Calculated properties

At the r2SCAN+rVV10 level, C12H12CoN10O10S2 (space group P-1) shows a spontaneous magnetization of 0.071 T.
According to DFT-r2SCAN, Ca2Cu3Zn (space group Fmmm) has an average QTAIM atomic volume of Ca of 14.4 Å^3, an average QTAIM atomic volume of Cu of 22.8 Å^3 and an average QTAIM atomic volume of Zn of 22.9 Å^3.
At the r2SCAN shifted to the HSE06 gap level, GeLi2MnSe4 (space group Pmn2_1) shows a computed E_onset − Eg of 0.07 eV, an energy at which direct absorption first reaches 10 per micrometre of 2.85 eV, a direct-transition absorption coefficient α(589 nm) of 0.00 per μm and a theoretical maximum power conversion efficiency of a 0.5 μm thick solar cell from direct absorption of 8.9 %.
According to r2SCAN+rVV10 shifted to the HSE06 gap, C6H6AsBrO3 (space group P2_1/c) has a nb(589 nm) of 1.74, a real part of the refractive index at 589 nm with the electric field 25° off the a axis of 1.74 and a RI at 589 nm (51° from the c axis) of 2.03.
According to r2SCAN+rVV10, AgBr6Cs2La (space group Fm-3m) has a formation energy per atom of -1.83 eV per atom.
According to r2SCAN+rVV10, AsBa6I3Sb2 (space group C2/m) has an average QTAIM atomic volume of Ba of 31.2 Å^3, an average QTAIM atomic volume of Sb of 59.0 Å^3, an average QTAIM atomic volume of As of 49.5 Å^3 and an average QTAIM atomic volume of I of 57.4 Å^3.
According to r2SCAN+rVV10, Au3CsS2 (space group P-3m1) has an electric field gradient (EFG) Vzz at cesium nuclei of 4.54 ×10²¹ V/m², a η of the EFG at Cs of 0.00, a magnitude of e²qQ/h at the Cs site of 0.376 MHz, a highest pure quadrupole resonance frequency of cesium of 0.081 MHz, an electric field gradient (EFG) Vzz at sulfur nuclei of -0.088 ×10²¹ V/m² and a η of the EFG at S of 0.00.
According to DFT-r2SCAN, CuHf2Pd3 (space group P4mm) has a L* (CIELAB colour) of 67, an a* value of -3, a CIE b* of -7 and a chroma in the CIE L*a*b* colour space of 7.
At the r2SCAN+U level, Mn2O16Ta4Zn3 (space group P1) shows a pressure derivative of the band gap of -20.7 meV/GPa, a computed change in band gap per unit volumetric strain of 2.47 eV, a computed aV (lowest direct gap) of 2.57 eV, a fractional change in magnetic moment per fractional change in volume of 0.24 and a bulk modulus (K) of 119 GPa.
At the DFT-r2SCAN level, AuCHf2Ti (space group P4/mmm) shows a ħω_p (intraband, unscreened) of 3.00 eV, a lowest principal unscreened plasma frequency of 2.85 eV, a position of the lowest plasmon resonance of 13.69 eV, an absorptance averaged over the solar spectrum in the opaque limit of 52 %, a daylight transmittance of a 10 nm film of 24 % and a spectral extent of optical hyperbolicity of 0.00 eV.
At the DFT-r2SCAN level, AlLa2Pd6 (space group R-3m) shows an imaginary part of the interband dielectric function at 0.5 eV of 24, an imaginary part of the interband dielectric function at 0.75 eV of 20, an imaginary part of the interband dielectric function at 1 eV of 18, an imaginary part of the interband dielectric function at 1.25 eV of 19, an imaginary part of the interband dielectric function at 1.5 eV of 15 and an imaginary part of the interband dielectric function at 2 eV of 16.
According to DFT-HSE06, Rb2AgInBr6 (space group P21/c) has a computed direct gap Eg^dir of 1.96 eV and a computed band gap including spin-orbit coupling of 1.94 eV.
According to DFT-r2SCAN, Sc2PdGe2 (space group C2/m) has an electric field gradient (EFG) Vzz at palladium nuclei of 4.43 ×10²¹ V/m², a η of the EFG at Pd of 0.38, a magnitude of e²qQ/h at the Pd site of 70.6 MHz and a highest pure quadrupole resonance frequency of palladium of 20.6 MHz.
According to DFT-r2SCAN, H8KLaN4 (space group C2/c) has an effective mass of electrons of 0.52 m0.
According to r2SCAN+rVV10, C7H7ClN2 (space group Cc) has a minimum H–N interatomic distance of 1.04 Å, a minimum C–H interatomic distance of 1.08 Å, a minimum C–N interatomic distance of 1.16 Å, a shortest C–C bond length of 1.38 Å and a minimum H–Cl interatomic distance of 2.01 Å.
At the DFT-r2SCAN level, Pd3Rh3Zr2 (space group Pmmm) shows an electric field gradient (EFG) Vzz at zirconium nuclei of 0.51 ×10²¹ V/m², a η of the EFG at Zr of 0.75, a magnitude of e²qQ/h at the Zr site of 2.15 MHz and a highest pure quadrupole resonance frequency of zirconium of 0.593 MHz.
At the DFT-r2SCAN level, Rh5Ti (space group Cmmm) shows an elastic stiffness C11 of 386 GPa, an elastic stiffness C12 of 197 GPa, an elastic stiffness C13 of 202 GPa, an elastic stiffness C22 of 392 GPa, an elastic stiffness C23 of 185 GPa and an elastic stiffness C33 of 386 GPa.
According to DFT-r2SCAN, Y2ScInN (space group P4/mmm) has an electric field gradient (EFG) Vzz at yttrium nuclei of -13.4 ×10²¹ V/m², a η of the EFG at Y of 0.01, an electric field gradient (EFG) Vzz at scandium nuclei of -8.57 ×10²¹ V/m², a η of the EFG at Sc of 0.00, a magnitude of e²qQ/h at the Sc site of 45.6 MHz and a highest pure quadrupole resonance frequency of scandium of 9.77 MHz.
At the DFT-r2SCAN level, Ag2Au3Sn2 (space group C2/m) shows an imaginary part of the interband dielectric function at 0.5 eV of 76, an imaginary part of the interband dielectric function at 0.75 eV of 67, an imaginary part of the interband dielectric function at 1 eV of 47, an imaginary part of the interband dielectric function at 1.25 eV of 37, an imaginary part of the interband dielectric function at 1.5 eV of 32 and an imaginary part of the interband dielectric function at 2 eV of 20.
According to DFT-r2SCAN, BaPdAuGaSn (space group P4/nmm) has an orbital-resolved DOS at EF for Sn 5p (eV⁻¹ per Sn atom) of 0.43.
According to r2SCAN+rVV10, RbNaAgCl3 (space group P21/m) has an average net Bader charge per Rb atom of 0.86 e, an average net Bader charge per Na atom of 0.88 e, an average net Bader charge per Ag atom of 0.52 e and an average net Bader charge per Cl atom of -0.75 e.
According to DFT-HSE06, F6Fr2GdK (space group P-1) has a computed direct gap Eg^dir of 7.89 eV and a computed band gap including spin-orbit coupling of 7.71 eV.
According to DFT-r2SCAN, Ba2CuO4Zn (space group P4/mmm) has a formation energy relative to the convex hull of 81 meV/atom, an atomisation energy per atom of 4.58 eV per atom and a mass per unit volume of 5.55 g/cm3.
According to r2SCAN+rVV10, As2NiRb4 (space group R-3m) has an effective mass of electrons in the (001) plane of 2.7 m0 and a me* along c of 2.6 m0.
According to DFT-r2SCAN, AuDyNi4 (space group F-43m) has a L* (CIELAB colour) of 84, an a* value of -2, a CIE b* of 7 and a chroma in the CIE L*a*b* colour space of 7.
According to DFT-r2SCAN, PtSbV6 (space group Pm-3) has a fractional change in magnetic moment per fractional change in volume of 7.92 and a bulk modulus (K) of 179 GPa.
At the DFT-HSE06 level, Cu4Dy4K2Se9 (space group C2/m) (remark: 4f levels left out) shows a computed energy band gap of 1.55 eV.
At the DFT-r2SCAN level, KCu3Te2 (space group C2/m) shows an effective mass of electrons of 0.19 m0.
At the r2SCAN+U level, Tl3CaCu2F9 (space group C2) shows an average net Bader charge per Tl atom of 0.88 e, an average net Bader charge per Ca atom of 1.67 e, an average net Bader charge per Cu atom of 1.44 e and an average net Bader charge per F atom of -0.80 e.
According to r2SCAN+rVV10, Ag3CsTb2Te5 (space group Cmcm) has an energy offset between the first and second valence bands of 0.08 eV.
According to r2SCAN shifted to the HSE06 gap, Ca3O7Zr2 (space group Cmcm) has a static index of refraction (electronic only) of 1.94, a high-frequency dielectric constant of 3.76, a RI at 589 nm of 1.98, a double refraction at long wavelengths of 0.051, a 589 nm birefringence of 0.055 and an Abbe number (νd) of 38.
According to DFT-HSE06, PbS5U2 (space group P2_1/c) has a computed energy band gap of 1.88 eV.